Simulation summary

Formula  Space group  Case  Functional  Remark  Formation energy [eV]
FrAsSe3  P21  neutral Fr vacancy, 30-atom cell, from the pure elements  PBEsol  -  3.3
GeRu8Si7  P4/mmm, no. 123  neutral Ru monovacancy (next to 8 Si), vs. pure elements, 32 atoms/cell  optB88-vdW  doubtful: it includes the strain energy of another functional's geometry  1.9